Simulation summary

Hf2Si [I4/mcm], Hf on Si's site | DFT-r2SCAN | point-defect relaxation volume from a 96-site supercell calculation 11.2 Å3